DFT results

Formula, Symmetry, Theory, Remark, Mixing enthalpy with respect to R3 Na2InSbI6 and R3 Na2InSbBr6 [meV atom⁻¹]
Na2InSbI3Br3, P1, hybrid DFT (HSE06), doubtful: it includes the strain energy of another functional's geometry, 9.737